First-principles data

Formula  Symmetry  System  Method  Remark  Result
Mg1 Ti1  Pm-3m, no. 221  (110) surface, film 9.4 angstroms in thickness  DFT (PBE)  -  density of states within about 0.2 eV of the Fermi level 1.349 states/eV per atom
Mo2 Nb2 W1  C2/m, no. 12  -  DFT (PBEsol)  -  density of states within about 0.2 eV of the Fermi level 0.526 states/eV per atom
MoGeSi  I4mm  (110) surface, 9.2 Å film  optB88-vdW  -  density of states within about 0.2 eV of the Fermi level 0.537 states/eV per atom
hexagonal molybdenum monophosphide  -  (11-20) surface, film 9.6 angstroms in thickness  DFT (PBEsol)  -  density of states within about 0.2 eV of the Fermi level 0.892 states/eV per atom
Ge2 Ni1 Pt1  Pmn2₁, no. 31  (100) surface, film 7.2 angstroms in thickness  DFT (PBEsol)  -  density of states within about 0.2 eV of the Fermi level 0.473 states/eV per atom
Zr2TiC3  Immm  (001) surface, 19.5 Å film  DFT (PBEsol)  -  density of states within about 0.2 eV of the Fermi level 0.264 states/eV per atom
PbBi  P4/mmm  (110) surface, 15.0 Å film  DFT (PBE)  -  density of states within about 0.2 eV of the Fermi level 0.646 states/eV per atom
Co1 Fe1 Sc1 Ta1  P4mm, no. 99  -  DFT (PBE)  -  density of states within about 0.2 eV of the Fermi level 0.594 states/eV per atom; mean Fermi velocity 3.208 10⁵ m/s; spin polarisation near the Fermi level 62.70 %; largest spin moment on one atom 0.849 μB
Mg2Zn  -  (001) film, about 10 Å thick ({0001} on the underlying hexagonal axes)  DFT (PBE)  -  density of states within about 0.2 eV of the Fermi level 0.346 states/eV per atom
WSiGe  Pmmn  (010) surface, 12.1 Å film  DFT (PBE)  -  density of states within about 0.2 eV of the Fermi level 0.653 states/eV per atom
palladium  -  -  r2SCAN meta-GGA  -  density of states within about 0.2 eV of the Fermi level 1.996 states/eV per atom; mean Fermi velocity 3.026 10⁵ m/s
C1 N2 Nb2 Ta1  Immm, no. 71  (001) surface, film 18.7 angstroms in thickness  DFT (PBEsol)  -  density of states within about 0.2 eV of the Fermi level 0.430 states/eV per atom
nickel monosilicide  Pmmn, no. 59  (001) surface, film 4.7 angstroms in thickness  DFT (PBE)  doubtful  density of states within about 0.2 eV of the Fermi level 0.347 states/eV per atom
As1 Ga2 I1  Cm, no. 8  freestanding sheet, 2 layers thick  rVV10  -  density of states within about 0.2 eV of the Fermi level 0.174 states/eV per atom
GaInSb2  P3m1  -  AM05  doubtful  density of states within about 0.2 eV of the Fermi level 0.020 states/eV per atom
CaF2-type nickel disilicide  -  -  r2SCAN meta-GGA  -  density of states within about 0.2 eV of the Fermi level 0.277 states/eV per atom; mean Fermi velocity 6.845 10⁵ m/s
3R-niobium(IV) selenide  R3m, no. 160  freestanding sheet, 1 layer thick  DFT-LDA  -  density of states within about 0.2 eV of the Fermi level 0.909 states/eV per atom
aluminium  -  (001) surface, film 4.0 angstroms in thickness  DFT-LDA  -  density of states within about 0.2 eV of the Fermi level 0.528 states/eV per atom
Au1 Mg3  P6₃/mmc, no. 194  (0001) surface, film 17.0 angstroms in thickness  DFT (PBEsol)  -  density of states within about 0.2 eV of the Fermi level 0.337 states/eV per atom
IrPtAu2  P-6m2  (11-20) surface, 6.9 Å film  r2SCAN meta-GGA  -  density of states within about 0.2 eV of the Fermi level 0.883 states/eV per atom
Ag2 Al5  R-3m, no. 166  -  DFT (PBEsol)  -  density of states within about 0.2 eV of the Fermi level 0.348 states/eV per atom
hcp zirconium  -  -  DFT (PBEsol)  -  density of states within about 0.2 eV of the Fermi level 1.022 states/eV per atom; mean Fermi velocity 3.338 10⁵ m/s
Co1 Mo2 S4  C2/m, no. 12  (001) surface, film 16.1 angstroms in thickness  r2SCAN meta-GGA  -  density of states within about 0.2 eV of the Fermi level 0.541 states/eV per atom
chromium orthoniobate  I-4m2, no. 119  (100) surface, film 5.8 angstroms in thickness  r2SCAN meta-GGA  -  density of states within about 0.2 eV of the Fermi level 0.088 states/eV per atom; spin polarisation near the Fermi level -9.00 %; largest spin moment on one atom 2.813 μB